DFT results

compound  space group  case  theory  remark  result
CdO2Zn  Cm  -0.75% biaxial strain in the (001) plane  DFT-PBE  -  longest distance from O to its first shell of neighbours 2.257 Å; strain normal to the (001) plane 0.872 %
HfV  Pm-3m  -  vdW-DF-cx  not the ground state  volume 17.6 Å³/atom